{"formula": "second transition state in the aqueous cleavage of the Si-O bond of Si(OH)2-O in the ring Si(OH)2O(SiH2O)2 (a cluster model of strained SiO2) by H2F3⁻", "case": "3 further explicit waters, etchant at 1 mol/L, associative path; at this point: Si-O breaks and H transfer", "xc": "B3LYP-D4/C-PCM", "Si-O distance (bond to the leaving group) [Å]": 2.148, "magnitude of the imaginary frequency [cm-1]": 197}
{"formula": "first transition state in the aqueous cleavage of the Si-O bond of SiH(GeH3)2-OH (a cluster model of SiGe) by OH⁻", "case": "3 further explicit waters, etchant at 1 mol/L, associative path; at this point: Si-O forms", "xc": "B3LYP-D4/C-PCM", "Si-O distance (bond to the leaving group) [Å]": 1.677, "magnitude of the imaginary frequency [cm-1]": 82, "Si-O distance (forming bond) [Å]": 2.565, "angle between the forming bond and the bond to the leaving group [degrees]": 77}